Calculated properties

1. low-cristobalite SiO2(101) (single-silanol coverage: 4.9 nm⁻²), band of the bend of CH bonded to two C and Ru (mixed with the C-C stretch of CH bonded to two C and Ru; the 4th highest in wavenumber of 6 such; 2 modes per cell) at the reacting site after the step O-H* + RuCpEt(CO)2 → O-Ru(C5H5)(CO)2* + C2H6, simulation cell of 1.6 nm²: rev-vdW-DF2 (remark: not checked against measurements; the product may have lower forms) integrated IR absorption intensity per cell, polarised along the surface normal 12 km/mol
2. hydroxylated hexagonal La2O3(0001) surface with 10.0 OH/nm², band of the Mo-O stretch of O bonded to Mo (one mode per cell) at the reacting site after the step O-H* + MoO2Cl2 → O-MoO2Cl* + HCl, simulation cell of 1.2 nm²: DFT-PBEsol (remark: not checked against measurements; one of several forms of this termination; the product may have lower forms) integrated IR absorption intensity per cell, polarised along the surface normal 45 km/mol
3. β-Si3N4(0001) covered with NH2 (6.0 nm⁻²) and NH (6.0 nm⁻²), band of the rock of CH3 bonded to N (the lower in wavenumber of 2 such; 2 modes per cell) at the reacting site before the step N-Hf(NH2)(NEtMe)2* + NH3 → N-Hf(NH2)2(NEtMe)* + HNEtMe (earlier: Hf(NEtMe)4 binds at N-H and loses NEtMe as HNEtMe, then NH3 replaces the grafted group's NEtMe with NH2, releasing HNEtMe), simulation cell of 1.5 nm²: rev-vdW-DF2 (remark: not checked against measurements) integrated IR absorption intensity per cell, polarised along the surface normal 1.0 km/mol
4. clean Ir(111), band of the Mo-Cl stretch of Cl bonded to Mo (one mode per cell) at the reacting site after the step MoO2Cl2 → MoOCl2* + O*, simulation cell of 1.0 nm²: DFT-PBEsol (remark: not checked against measurements; the product may have lower forms) integrated IR absorption intensity per cell, polarised along the surface normal 35 km/mol